DFT results

At the r2SCAN+rVV10 level, triclinic silver dimolybdate shows a modulus of rigidity of 21 GPa and a modulus of elasticity in tension of 58 GPa.